Within transition-state theory on rev-vdW-DF2//r2SCAN+rVV10, the etch step (*O)3HfF + HF(g) → (*O)2HfF2···*OH (HF adding across the Hf-O back bond; Hf in place of the reacting Si atom) on α-cristobalite SiO2(101) with 4.9 single silanols per nm² (1.63 nm² cell) (remark: r2SCAN+rVV10 missed its lab check on barriers; a lower path may exist) is found to have a log10(r/s⁻¹) for barrier crossing per vacant site from the gas at 1 Torr and 600 °C of 4.9, a log10 of the rate constant in s⁻¹ for reaction from the adsorbed state at 25 °C of 6.3, a log10 of the rate constant in s⁻¹ for reaction from the adsorbed state at 250 °C of 9.2 and a log10 of the rate constant in s⁻¹ for reaction from the adsorbed state at 600 °C of 10.8.
Within transition-state theory on r2SCAN+rVV10, the reaction P(SiH3)3(g) + Cl* → P(SiH3)2* + SiH3Cl(g) (exchange with a surface group; the two bonds swap partners) at a surface Si atom on Cl-covered Si(111) (1.15 nm² cell) (remark: not checked against measurements) is found to have a log10(r/s⁻¹) per free site from the gas at 1 Torr and 400 °C of -23.2, a log10(r/s⁻¹) per free site from the gas at 1 Torr and 600 °C of -18.3, a log10(r/s⁻¹) per free site from the gas at 1 Torr and 800 °C of -15.2, a log10(r/s⁻¹) per free site from the gas at 1 Torr and 1000 °C of -13.1, a log10 of the rate constant (s⁻¹) for reaction from the adsorbed state at 400 °C of -14.5 and a log10 of the rate constant (s⁻¹) for reaction from the adsorbed state at 600 °C of -9.3.
Within transition-state theory on ωB97M-V//r2SCAN+rVV10, the reaction N-SiHCl2* + NH3 → N-SiHCl(NH2)* + HCl (co-reactant's ligand exchange; following N-H* + SiHCl3 → N-SiHCl2* + HCl; the grafted Si is bonded to one NH of the surface) on beta-Si₃N₄ (0001) surface, 6.0 NH₂/nm² + 6.0 NH/nm² (1.50 nm² cell) (remark: r2SCAN+rVV10 missed its lab check on barriers; the products lie above the transition state) is found to have a log10(rate/s⁻¹) per free site from the gas at 1 Torr, 100 °C of 0.4, a log10(rate/s⁻¹) per free site from the gas at 1 Torr, 200 °C of 0.7, a log10(rate/s⁻¹) per free site from the gas at 1 Torr, 300 °C of 1.0, a log10(rate/s⁻¹) per free site from the gas at 1 Torr, 400 °C of 1.2, a log10 of the rate constant in s⁻¹ from the adsorbed state at 100 °C of 8.9 and a log10 of the rate constant in s⁻¹ from the adsorbed state at 200 °C of 10.0.
Within transition-state theory on HSE06-D3(BJ)//r2SCAN+rVV10, the reaction SiH4(g) → SiH3* + H* (dissociative adsorption) at the two atoms of one dimer (bare Ge and bare Ge) on clean Si(001)-2×1 (2.36 nm² cell) (remark: r2SCAN+rVV10 missed its lab check on barriers) is found to have a log10(rate/s⁻¹) per free site from the gas at 1 Torr, 400 °C of 1.8, a log10(rate/s⁻¹) per free site from the gas at 1 Torr, 600 °C of 2.2, a log10(rate/s⁻¹) per free site from the gas at 1 Torr, 800 °C of 2.5, a log10(rate/s⁻¹) per free site from the gas at 1 Torr, 1000 °C of 2.7, a log10 of the rate constant in s⁻¹ from the adsorbed state at 400 °C of 7.6 and a log10 of the rate constant in s⁻¹ from the adsorbed state at 600 °C of 8.7.
Within transition-state theory on rev-vdW-DF2//r2SCAN+rVV10, the reaction Si2H6(g) → Si2H5* + H* (dissociative adsorption) at the two atoms of one dimer (bare Ge and bare Ge) on clean Ge(001) 2×1 (2.56 nm² cell) (remark: r2SCAN+rVV10 missed its lab check on barriers) is found to have a log10(rate/s⁻¹) per free site from the gas at 1 Torr, 300 °C of 0.1, a log10(rate/s⁻¹) per free site from the gas at 1 Torr, 400 °C of 0.3, a log10(rate/s⁻¹) per free site from the gas at 1 Torr, 500 °C of 0.5, a log10 of the rate constant in s⁻¹ from the adsorbed state at 300 °C of 7.6, a log10 of the rate constant in s⁻¹ from the adsorbed state at 400 °C of 8.3 and a log10 of the rate constant in s⁻¹ from the adsorbed state at 500 °C of 8.8.
The reaction Al(CH3)3(g) + H* → Al(CH3)2* + CH4(g) (exchange with a surface group; the two bonds swap partners) at a surface C atom at a step's edge on H-passivated 4H-SiC(0001) surface with bilayer steps (2.62 nm² cell) was studied in transition-state theory on RPBE//r2SCAN+rVV10 (remark: not checked against measurements), where its log10(rate/s⁻¹) per free site from the gas at 1 Torr, 1100 °C equals -7.2, its log10(rate/s⁻¹) per free site from the gas at 1 Torr, 1350 °C equals -5.9 and its log10(rate/s⁻¹) per free site from the gas at 1 Torr, 1600 °C equals -4.9.
Within transition-state theory on RPBE//r2SCAN+rVV10, the ligand transfer F* + TiCl4 → Cl* + TiFCl3, which hands Cl to a top Zr atom (originally bonded to 5 F and 3 O) on fluorinated (1̄11)-oriented slab of monoclinic ZrO₂ with 18.0 × 10¹⁴ fluorine atoms per cm² (1.33 nm² cell) (remark: r2SCAN+rVV10 missed its lab check on barriers; a higher saddle may lie on the way; a lower path may exist; the products lie above the transition state; the starting site has a lower form; the surface is metastable, as it has a lower form) is found to have a log10(rate/s⁻¹) per free site, from the gas at 1 Torr and 150 °C of -17.8, a log10(rate/s⁻¹) per free site, from the gas at 1 Torr and 250 °C of -14.3 and a log10(rate/s⁻¹) per free site, from the gas at 1 Torr and 350 °C of -12.0.
The etch step HCl(g) → Cl (on 3 Ag) + H (on 3 Ag) (HCl breaking its H-Cl bond) on bare silver (111) facet (1.15 nm² cell) was studied in transition-state theory on r2SCAN+rVV10 (remark: not checked against measurements), where its log10(rate/s⁻¹) per free site, from the gas at 1 Torr and 25 °C equals 1.9, its log10(rate/s⁻¹) per free site, from the gas at 1 Torr and 250 °C equals 2.7, its log10(rate/s⁻¹) per free site, from the gas at 1 Torr and 600 °C equals 3.4, its log10 of the rate constant (s⁻¹) from the adsorbed state at 25 °C equals 6.3, its log10 of the rate constant (s⁻¹) from the adsorbed state at 250 °C equals 8.7 and its log10 of the rate constant (s⁻¹) from the adsorbed state at 600 °C equals 10.0.
Within transition-state theory on rev-vdW-DF2//r2SCAN+rVV10, the ligand transfer F* + Al(CH3)3 → CH3* + AlF(CH3)2, which hands CH3 to the added Al atom (originally bonded to 5 F) on α-AlF₃(011̄2) with an added AlF₃ monomer (1.92 nm² cell) (remark: r2SCAN+rVV10 missed its lab check on barriers; a higher saddle may lie on the way; much of the barrier may be the way back from a partly reacted state; the barrier may be largely the molecule's release from another site; the products lie above the transition state) is found to have a log10(rate/s⁻¹) per free site, from the gas at 1 Torr and 350 °C of 1.3, a log10 of the rate constant (s⁻¹) from the adsorbed state at 150 °C of -1.7, a log10 of the rate constant (s⁻¹) from the adsorbed state at 250 °C of 1.4 and a log10 of the rate constant (s⁻¹) from the adsorbed state at 350 °C of 3.5.
The reaction H2(g) → H* + H* (dissociative adsorption; H goes to the Ga adatom and H to the Ga rest atom) at an adatom and the nearest rest atom (bare Ga and bare Ga) on clean GaN(0001) surface with gallium adatoms in a (2×2) arrangement (1.05 nm² cell) was studied in transition-state theory on r2SCAN+rVV10 (remark: this method missed its lab check on barriers), where its log10(rate/s⁻¹) per free site from the gas at 1 Torr, 700 °C equals 3.2, its log10(rate/s⁻¹) per free site from the gas at 1 Torr, 900 °C equals 3.3 and its log10(rate/s⁻¹) per free site from the gas at 1 Torr, 1100 °C equals 3.4.
Within transition-state theory on rev-vdW-DF2//r2SCAN+rVV10, the etch step CHF3(g) → CHF2 (on 1 O) + F (on 2 In) (CHF3 breaking its C-F bond) on bare bixbyite In2O3(111) (1.78 nm² cell) (remark: not checked against measurements) is found to have a log10(r/s⁻¹) for barrier crossing per vacant site from the gas at 1 Torr and 25 °C of -18.1, a log10(r/s⁻¹) for barrier crossing per vacant site from the gas at 1 Torr and 250 °C of -9.0, a log10(r/s⁻¹) for barrier crossing per vacant site from the gas at 1 Torr and 600 °C of -3.9, a log10 of the rate constant in s⁻¹ for reaction from the adsorbed state at 25 °C of -14.4, a log10 of the rate constant in s⁻¹ for reaction from the adsorbed state at 250 °C of -2.4 and a log10 of the rate constant in s⁻¹ for reaction from the adsorbed state at 600 °C of 4.1.
The reaction H2(g) + CH3* → H* + CH4(g) (exchange with a surface group; the molecule's H atom bonds to the surface group's C atom, and the rest of the molecule stays on the surface) at a surface In atom on (0001) surface of InN, hydrogen-terminated away from the reaction site (H on three top atoms in four, a neighbouring In bears H, 1.30 nm² cell) was studied in transition-state theory on rev-vdW-DF2//r2SCAN+rVV10 (remark: not checked against measurements), where its log10(rate/s⁻¹) per free site from the gas at 1 Torr, 400 °C equals -3.3, its log10(rate/s⁻¹) per free site from the gas at 1 Torr, 550 °C equals -2.1 and its log10(rate/s⁻¹) per free site from the gas at 1 Torr, 700 °C equals -1.3.
The reaction PH3(g) + H* → PH2* + H2(g) (exchange with a surface group; the two bonds swap partners) at a surface Sn atom next to Ge on (2×1) phase of H-covered Ge(001) (2.56 nm² cell) was studied in transition-state theory on HSE06-D3(BJ)//r2SCAN+rVV10 (remark: not checked against measurements), where its log10(rate/s⁻¹) per free site from the gas at 1 Torr, 300 °C equals -10.1, its log10(rate/s⁻¹) per free site from the gas at 1 Torr, 400 °C equals -8.1, its log10(rate/s⁻¹) per free site from the gas at 1 Torr, 500 °C equals -6.6, its log10 of the rate constant in s⁻¹ from the adsorbed state at 300 °C equals -3.1, its log10 of the rate constant in s⁻¹ from the adsorbed state at 400 °C equals -0.9 and its log10 of the rate constant in s⁻¹ from the adsorbed state at 500 °C equals 0.7.
The etch step CCl4(g) → CCl3 (on 1 Ga and 1 O) + Cl (on 2 Zn) (CCl4 breaking its C-Cl bond) on clean amorphous InGaZnO₄ surface (1.16 nm² cell) was studied in transition-state theory on HSE06-D3(BJ)//r2SCAN+rVV10 (remark: not checked against measurements; one patch of a glass that a learned potential made; the saddle may be that of another motion), where its log10(rate/s⁻¹) per free site, from the gas at 1 Torr and 600 °C equals 3.7, its log10 of the rate constant (s⁻¹) from the adsorbed state at 25 °C equals 2.3, its log10 of the rate constant (s⁻¹) from the adsorbed state at 250 °C equals 6.9 and its log10 of the rate constant (s⁻¹) from the adsorbed state at 600 °C equals 9.3.
Within transition-state theory on RPBE//r2SCAN+rVV10, the etch step CHF3(g) → CF2 (near the surface, with no covalent bond to it) + F (on 1 Al) + H (on 1 N) (CHF3 breaking its C-F bond) on clean AlN(101̄0) surface (0.93 nm² cell) (remark: not checked against measurements) is found to have a log10(r/s⁻¹) for barrier crossing per vacant site from the gas at 1 Torr and 250 °C of 1.1 and a log10(r/s⁻¹) for barrier crossing per vacant site from the gas at 1 Torr and 600 °C of 1.7.